crystal, space group, case, theory, remark, result
Al(N(CH₃)₂)F* → AlF* + N(CH₃)₂* on the Al/Ru-terminated RuAl(110) surface, -, -, RPBE//rev-vdW-DF2, this method puts whole depositions too far uphill, reaction energy for separately adsorbed reactants and products 0.41 eV
the reaction CH3OH* → CH3O* + H* on Mo(321) precovered with 9.0 CO per nm², -, 1.11 nm² cell, harmonic transition-state theory on rev-vdW-DF2, "this method missed its lab check on clean surfaces' barriers; the layer has a lower arrangement that the search missed; the layer rearranges into a higher form than its reference, and a lower one may exist; the search may have missed a lower arrangement of the layer; any barrier to entering the layer is left out", "log10 of the reactive sticking coefficient at 300 °C, neglecting site blocking by the layer 0.0"
Al(iPr-amd)Cl₂ adsorbed on the aluminum-terminated Ni₂Al₃(101̄1) slab, -, "iPr-amd: N,N'-diisopropylacetamidinate", rev-vdW-DF2, "some starts fell apart, so it may be short-lived", "d_min(C–Al), adsorbate C to surface Al 2.06 Å; d_min(N–Al), adsorbate N to surface Al 2.08 Å; Al–C bond distance in the adsorbate 2.42 Å; longest C-C bond length in the adsorbate 1.53 Å; largest Al-N bond length inside the adsorbate 1.93 Å; largest C-N bond length inside the adsorbate 1.60 Å"
titanium disilicide (TiSi₂), Cmcm, "vacancy-mediated Co diffusion, on the Ti site, paired with a V_Ti, axes a < c < b", PBEsol on r2SCAN geometries, the same calculation in r2SCAN missed its lab check; an upper bound; a lower path may be missing, extrinsic diffusion activation energy (fixed vacancy concentration) 4.02 eV
amorphous Ga-Zn oxide (Ga:Zn = 1:5), -, "Ga atom (bonded to 4 O; 2.54 Å from the defect) at an O vacancy with one H 2.4 Å away (charge -1; as H on metal; the missing O was bonded to 4 Zn; the metals nearest to the vacant site are Zn at 1.6 Å, Zn at 1.6 Å, Zn at 1.8 Å, Zn at 2.3 Å and Zn at 3.2 Å)", LAK on r2SCAN geometries, "such values missed their lab check; a learned potential made the glass; the structure isn't a minimum in HSE06; it may ionize in a larger cell; metals trap two of the electrons, and in HSE06 such forms are almost never as stable as charge +1", ⁷¹Ga NMR quadrupolar coupling parameter C_Q -14.4 MHz
α-alumina, -, "Mg–Hf complex (Mg_Al–Hf_Al), charge -1, spin 1/2, about C3 symmetry, nucleus: Al with 6 O at 1.82 to 2.00 Å, 2.9 Å from the atom with the most spin, mean of 3 alike", PBEsol on HSE06 geometries, the isotropic part lacks core polarization, a_iso(²⁷Al) 30.6 MHz; ²⁷Al anisotropic hyperfine constant b (A∥ = a + 2b) 0.39 MHz
monoclinic HfO2, P21/c, "Ca on Hf's site next to interstitial Cu, charge +1, atom: O with 1 Cu at 1.82 Å, 2 Hf at 2.11 to 2.19 Å and 1 Ca at 2.32 Å, 1.8 Å from the defect", r2SCAN ΔSCF, such values missed their lab check, "initial-state component of the oxygen 1s XPS chemical shift, referenced to the same crystallographic site in the defect-free host 1.19 eV"
amorphous InGaZnO₄ with 6.9 OH groups/nm², -, "O atom (in BClHO; bonded to H and B; donating an H bond to O) of the adsorbed product of the step O-BCl2* + H2O → O-BCl(OH)* + HCl (earlier: BCl3 binds at O-H and loses Cl as HCl), areal coverage of 0.86 per square nanometer", PBEsol ΔSCF on r2SCAN+rVV10 geometries, "its lab check passed, but had no case like this; one small patch, and a learned potential made the glass; the surface is metastable, as it has a lower form; the product may have lower forms", "O 1s BE (vs. E_vac of the adsorbate-free surface, one-point calibration to experiment) 536.74 eV; O 1s CLS relative to the substrate component 2.10 eV"
"fluorinated wurtzite ZnO(10-10), with 11.9 F per nm²", -, "ligand transfer F* + SiI4 → I* + SiFI3, which hands I to a top Zn atom (originally bonded to 4 F and 1 O), 1.34 nm² cell", transition-state theory on RPBE//r2SCAN+rVV10, "r2SCAN+rVV10 missed its lab check on barriers; the surface is metastable, as it has a lower form", "base-10 logarithm of the forward rate per unoccupied site in s⁻¹, from the gas at 1 Torr, 150 °C -15.5; base-10 logarithm of the forward rate per unoccupied site in s⁻¹, from the gas at 1 Torr, 250 °C -12.6; base-10 logarithm of the forward rate per unoccupied site in s⁻¹, from the gas at 1 Torr, 350 °C -10.5"
"transfer of a 1,3-cyclohexadiene ligand from adsorbed RhO(chd) to the Rh(100) surface to leave adsorbed RhO", -, "chd: 1,3-cyclohexadiene", harmonic transition-state theory on r2SCAN+rVV10//rev-vdW-DF2, the same calculation in rev-vdW-DF2 missed its lab check on barriers, "log10 kf(200 °C) in s⁻¹ 8.1; log10 kf(300 °C) in s⁻¹ 8.9; log10 kf(400 °C) in s⁻¹ 9.4; log10 of the reverse rate constant in s⁻¹ at 300 °C, per site at unit coverages 8.2"
amorphous Ga-Zn oxide (Ga:Zn = 1:1), -, "O atom (bonded to 3 Ga; 3.60 Å from the defect) at interstitial H (charge -1; as H on metal; nearest metals Zn at 1.6 Å, Zn at 2.0 Å, Zn at 3.2 Å, Ga at 3.2 Å and Zn at 3.5 Å)", LAK on r2SCAN geometries, such values missed their lab check; a learned potential made the glass; usually not the lowest form at this charge, ¹⁷O NMR quadrupolar coupling parameter C_Q 5.92 MHz
a single Al adatom on monolayer h-BN under 1.5% of biaxial tension, -, -, HSE06//r2SCAN+rVV10, the same calculation in r2SCAN+rVV10 missed its lab check on barriers, lowest hopping diffusion barrier 0.015 eV
bare Cu(111) slab, -, "surface Cu atom (bonded to 9 Cu, and to Cl of the adsorbate; level with the adsorbate-free surface's top heavy atom; one of 4 alike) beside intact adsorbed WCl5, areal coverage of 1.14 per square nanometer", RPBE ΔSCF on r2SCAN+rVV10 geometries, "its lab check passed, but had no case like this; may be in another magnetic state", Cu 2p3/2 core-level binding energy relative to EF (calibrated against one experimental peak) 932.22 eV; Cu 2p3/2 CLS relative to the substrate component -0.59 eV
GaF₃(011̄2) (6-fold coordinated site), -, "ligand transfer F* + SiHCl(CH3)2 → Cl* + SiHF(CH3)2, which hands Cl to a top Ga atom (originally bonded to 6 F), in-plane supercell area: 2.01 nm2", ωB97M-V//r2SCAN+rVV10, not checked against measurements, "E_ads before reaction (negative = bound) -1.11 eV; reaction energy from the separated reactants to the separated products -0.64 eV; reaction energy with products still adsorbed, relative to the separated reactants -1.97 eV; energy of the desorbed gaseous product relative to its adsorbed state 1.33 eV"
F-43m CdTe host with iodine incorporated at 3.12% of the tellurium lattice positions (4.5×10²⁰ cm⁻³), -, "periodically arranged neutral impurities, cell dimensions from r2SCAN+rVV10 for the undoped crystal, no spin-orbit interaction", LAK on r2SCAN geometries, the same calculation in HSE06 missed its lab check, "calculated carrier-induced bandgap shift at matched electron density (undoped host, uniform neutralising background) -0.004 eV"
"Sn-doped γ-InSe (space group R3m), 2% Sn on the In sublattice, 3.4×10²⁰ cm⁻³", -, "bulk layered crystal, periodic array of neutral dopants, site beside 3 Se and 1 In (in its layer's upper half, along z), at the undoped r2SCAN+rVV10 lattice, site symmetry m, no spin-orbit coupling", LAK on r2SCAN+rVV10 geometries, not checked against measurements, calculated host bandgap before doping 1.152 eV
alpha-quartz silica, -, "O–Ge complex (Oᵢ–Ge_Si), lowest-energy configuration for each charge state", DFT-r2SCAN, not checked against measurements, (-/0) CTL above the VBM 2.78 eV; pressure coefficient of the (0/-1) transition level relative to the valence band maximum -26 meV/GPa; ∂(E_CBM − ε(0/-1))/∂P 119 meV/GPa
third transition state in the aqueous oxidation of the Ge-Si bond of GeH(OH)2-SiH3 (a cluster model of SiGe) by H2O2 with HCl, -, "3 further explicit waters, etchant at 1 mol/L, its parts already together, multistep oxidation; at this point: 3 H transfers", B3LYP-D4/C-PCM, -, Ge-Si bond distance (bond to the leaving group) 5.573 Å; unsigned wavenumber of the imaginary mode 817 1/cm
a free-standing (001) film of 6 cation layers cut from antipolar orthorhombic (Pbca) HfO2, -, "indexed on a 10.0 × 5.2 × 5.0 Å cell, bare, doped with 2 Y for Hf and 1 O vacancy per 52 Å² cell, dopants in the second cation layer", one-shot HSE06 on r2SCAN+rVV10 orbitals and geometries, not checked against measurements; includes a lasting rearrangement of the host; includes a move of the O vacancy to the surface; the k-mesh can miss a band edge, dopant-side surface ionization potential 7.31 eV; ionization potential on the side away from the dopants 7.84 eV; EA (surface nearest the dopants) 2.38 eV; E_vac − E_CBM at the far surface 2.91 eV; calculated E_gap (counting any surface states) 4.93 eV
amorphous In-Ga-Zn oxide (In:Ga:Zn = 4:1:1), -, "Zn atom (neighbours O at 1.91, 2.02, 2.09, 2.10 and 2.37 Å; nearest metal In at 2.99 Å), defect-free, quenched sample 5", r2SCAN ΔSCF, not checked against measurements; a learned potential made the glass, Zn 2p core-level shift (CLS) from the mean Zn binding energy in the pristine film -0.20 eV
"interstitial lanthanum impurity in amorphous hydrogenated silicon-rich nitride (SiN:H, 13% H)", -, "total charge +1, sample mean over the set of cells", PBEsol on r2SCAN geometries, not checked against measurements; the glass is a bond-switching model, energy barrier to migrate 10 Å from the most stable site 2.66 eV
an extra Ag atom in hydrogenated amorphous silicon carbonitride (SiCN:H) with 39% H, -, "charge 0, mean over cells' lowest sites", HSE06 on r2SCAN geometries, not checked against measurements; the glass is a bond-switching model, solution energy (atomic Ag reference) -0.27 eV
monoclinic zirconia, -, "C interstitial (Cᵢ), μ_tot(q = +4) = 0 μB, μ_tot(q = +3) = 1 μB, q = +3 in a metastable atomic configuration", HISS, one charge is never the lowest (negative U); such values missed their lab check, "Franck–Condon energy EFC in final charge state +4, from the ground-state geometry of initial charge state +3 2.27 eV; Huang–Rhys factor S for relaxation in charge state +4 from the geometry of charge state +3 40; accepting-mode phonon energy ħΩ for charge state +4, along the +4/+3 configuration coordinate 54 meV; Franck–Condon energy EFC in final charge state +3, from the ground-state geometry of initial charge state +4 1.73 eV; Huang–Rhys factor S for relaxation in charge state +3 from the geometry of charge state +4 29; accepting-mode phonon energy ħΩ for charge state +3, along the +4/+3 configuration coordinate 56 meV"
gaseous [CuBr]2, -, name: copper monobromide dimer, G0W0@ωB97X-D3(BJ)//ωB97X-D3(BJ), not checked against measurements, "binding energy of occupied level 7, counted from the highest, with levels of like energy grouped 10.4 eV; binding energy of occupied level 8, counted from the highest, with levels of like energy grouped 11.0 eV; binding energy of occupied level 9, counted from the highest, with levels of like energy grouped 11.1 eV; binding energy of occupied level 10, counted from the highest, with levels of like energy grouped 11.5 eV; binding energy of occupied level 11, counted from the highest, with levels of like energy grouped 12.2 eV; binding energy of occupied level 12, counted from the highest, with levels of like energy grouped 12.5 eV"